DFT results

crystal; symmetry; case; functional; κL along the highest-κ direction at 80 K (r2SCAN, BTE) [W/(m·K)]; direction-averaged phonon thermal conductivity of the isotopically pure crystal at 80 K from the Boltzmann transport equation with r2SCAN [W/(m·K)]; fractional four-phonon contribution to the inverse lifetime of heat-carrying phonons at 80 K from Boltzmann transport theory at the r2SCAN level [%]; Λ at κ_cum/κL = 0.5 (r2SCAN phonon BTE, 80 K) [nm]; lattice contribution to the thermal conductivity along a at 80 K (Boltzmann transport, r2SCAN functional) [W/(m·K)]; r2SCAN lattice thermal conductivity κL in the b direction at 80 K from the phonon Boltzmann equation [W/(m·K)]
LiBO2; Pna21; temperature: 80; r2SCAN; 791.97; 851.63; 0.0; 7621.6; 630.92; 791.97